DFT-PBEsol run on hexagonal MoTe [P6_3/m, hexagonal] finished: net spin moment = 0.00 μB per atom
r²SCAN+rVV10 run on ZnAlSbTe [P3m1] finished: net spin moment = 0.00 μB per atom
DFT (r2SCAN) run on triclinic Hf15MoO32 [P1, triclinic] finished: ΔHf = -3.68 eV atom⁻¹
r²SCAN+rVV10 run on MgCd3S4 [P-43m] finished: calculated E_gap = 2.09 eV